Simulation summary

DFT (PBEsol) gives a neutral Se vacancy (site 3 of 4) in a sheet of WV3Se8 (36-atom cell, from the pure elements) a formation energy of 2.4 eV.
DFT (r2SCAN) predicts that a Ge_Bi center in La6Bi2AsTe3 (P-1) (substituted fraction x = 1/6) has a substitution energy of 0.2 eV.
vdW-DF3-opt2 predicts that a neutral C_i center in Ge7Si5C2 (R3m) (42-atom supercell, referenced to the pure elements) (remark: doubtful: it includes the strain energy of another functional's geometry) has a formation energy of 2.0 eV.
DFT (PBEsol) predicts that a thin (110)-oriented layer of MgZrZn2 (thickness ≈ 12 Å, Ag substituted for the outermost Mg) has a density of states within about 0.2 eV of the Fermi level of 0.580 states/eV per atom.
r2SCAN+D3(BJ)-ATM+SOC gives La2Nb25C27 (R-3m) (far pair) a density of states within about 0.4 eV of the Fermi level of 0.347 states/eV per atom.
DFT (PBEsol) predicts that CaZn2GaSi (I-4m2) has a density of states within about 0.2 eV of the Fermi level of 0.230 states/eV per atom.
DFT (PBEsol) predicts that Ni2Rh2Pd (Immm) has a magnetic moment of 0.2 μB per atom.
DFT (PBEsol) gives a neutral W-on-Al antisite in Ti2WAl (Fm-3m) (32-atom cell, from the pure elements) a formation energy of 1.2 eV.
DFT-LDA predicts that Cl substituting for S (site 2 of 4) in NbW3S4Te4 (Pm) (1 in 8) has a density of states within about 0.4 eV of the Fermi level of 0.338 states/eV per atom.
hybrid DFT (HSE06) predicts that TiNb2Si6 (C222) (remark: doubtful: it includes the strain energy of another functional's geometry) has a formation energy of -0.6 eV per atom.
HLE16 predicts that the (010) facet of CdHg2S3 (Cc) (slab thickness = 6.2 Å) has an electron affinity of 5.1 eV.
HSE12s gives the (110) facet of TaMoN (P4/nmm) (slab thickness = 6.5 Å) a work function of 3.8 eV.
DFT (r2SCAN) predicts that Pd6Pt2Zn3Cd (I4mm) has a density of 12.52 g/cm³, a mean distance to the nearest neighbour of 2.661 Å, a lattice constant a of 4.047 Å, a lattice constant c of 21.66 Å, a mean distance from Zn to its 12 nearest neighbours of 2.719 Å and a mean distance from Cd to its 12 nearest neighbours of 2.779 Å.
AM05 predicts that TaRh2Ni (I4/mmm) has a volume of 14 Å³ per atom.
r2SCAN+SOC predicts that a Rh_Al center in A15 triniobium aluminide (Pm-3n) (substituted fraction x = 1/8) has a density of states within about 0.4 eV of the Fermi level of 1.079 states/eV per atom.
DFT (r2SCAN) predicts that a neutral V_Sr center (next to 3 Pd) in Sr8Pd5Au (I-4) (28-atom supercell, referenced to the pure elements) (remark: doubtful: the cell, or its vacuum, may be too small for this result) has a formation energy of 1.5 eV.